{"compound": "zinc-blende Ge₀.₅Si₀.₅", "system": "antimony substituting for silicon, ordered host, defect in charge state +1", "method": "PBEsol", "d_Sb–Ge (4 nearest Ge) [Å]": 2.62, "force constant k of the Sb–Ge stretch (4 nearest Ge atoms) [eV/Å²]": 6.6}